Compound	System	Method	Remark	Reaction energy of the ligand's uptake [eV]
uncovered monoclinic ZrO2 (-111)	reaction Zr(tfac)* + Htfac(g) → Zr(tfac)2* + H* (on O) (tfac = trifluoroacetylacetonate) at a top Zr atom (originally bonded to 6 O), 1.33 nm² slab cell	RPBE//r²SCAN+rVV10	not checked against measurements; a state may be metastable	-0.19